DFT results

A (10-10) slab of Pb3LiSiSe4Br3 in P6_3, no. 173 was studied in r2SCAN meta-GGA, where its surface energy equals 0.19 J/m². The (10-12) surface of YZn2 in P6/mmm was studied in r2SCAN meta-GGA, where its surface energy equals 1.27 J/m². Within r2SCAN meta-GGA, Zn2Ir2Sb in Pcca, no. 54 is found to have a calculated band gap of 0.00 eV. Ca2LiIBr2ClF in P-1, no. 2 was studied in r²SCAN+rVV10, where its energy above competing phases equals 93 meV/atom. Measurements on Sb2Se3 (phase not stated) find a band gap of 1.2 eV (direct, approximate value). rhombohedral antimony selenide was studied in G0W0 with spin-orbit coupling, where its calculated band gap equals 0.21 eV. YBaHO2 in P4/mmm, no. 123 was studied in r2SCAN meta-GGA, where its volume equals 16.4 Å³ per atom. VP2O7 in P-1 was studied in r2SCAN meta-GGA (remark: the magnetic order is undecided), where its largest atomic moment equals 0.80 μB, its magnetisation equals 0.09 T and its lead of parallel spins over the best other order equals 0.0 meV per magnetic atom. Within r2SCAN meta-GGA, Rh2Pt4Pd9Cs2Te30 in P-31m, no. 162 is found to have a bulk modulus of 46 GPa. Within r2SCAN meta-GGA, AlRuTi2 in Fm-3m, no. 225 is found to have a volume of 15.1 Å³ per atom. Within r²SCAN+rVV10, OsMg17S18 in P4/mmm, no. 123 is found to have an energy of formation of -1.55 eV per atom. Within r2SCAN meta-GGA, a (10-10) slab of Ti3Sc2B2C4 in P6_3/mmc, no. 194 is found to have a work function of 3.67 eV. Within r²SCAN+rVV10, a (3-1-21) slab of Ga3YTe6 in P-31c, no. 163 is found to have a surface energy of 0.32 J/m².